DFT results

interstitial H near the interface of SiO2 on Ge(001), 4.2 Å into the Ge from interface 2, bonded to 2 Ge at charge +1, bonded to 1 Ge at charge -1 by HSE06 (remark: one site in one model; its depth differs with its charge; this method missed its lab check) → effective correlation energy U_eff at charge state 0 0.01 eV
interstitial C near the interface of HfO2/SiO2 on Si(001) (model 2), 0.1 Å into the amorphous SiO2 from interface 3, the second interface of SiO2 with HfO2, bonded to 2 O + 1 Si at charge +2, bonded to 1 Hf + 1 O + 1 Si at charge -1 by r2SCAN (remark: one site in one model; includes a wider rearrangement of the stack; not converged with the cell's size; the same calculation in HSE06 missed its lab check) → effective correlation energy U_eff at charge state +1 -0.18 eV, effective correlation energy U_eff at charge state 0 0.58 eV